Simulation summary

SnGaAg2Sr in No. 107
functional: r2SCAN meta-GGA
volume: 24 Å3/atom

Rh4NiY2B4 in No. 69
functional: r2SCAN meta-GGA
volume: 13 Å3/atom

PuCa4H10 in No. 166
functional: r2SCAN meta-GGA
volume: 13 Å3/atom

GaNiMg in No. 74
functional: r2SCAN meta-GGA
volume: 14 Å3/atom

Y3Ba2Te6 in No. 12
functional: r²SCAN+rVV10
volume: 37 Å3/atom

MnAgO3 in No. 204
functional: r²SCAN+U
volume: 10 Å3/atom

AlCuPt2Sr in No. 119
functional: r2SCAN meta-GGA
volume: 19 Å3/atom

AlGa2Pt4Ca in No. 166
functional: r2SCAN meta-GGA
volume: 17 Å3/atom